Computed values

HSE06 run on SnPd2Ca (P63/mmc), neutral Ca interstitial (Ca_{i}), 32-atom cell finished: density of states within about 0.4 eV of the Fermi level = 0.373 states/eV per atom
PBEsol run on In3Au3Sr (Pmmn), neutral B interstitial (B_{i}), 28-atom cell finished: density of states within about 0.4 eV of the Fermi level = 0.345 states/eV per atom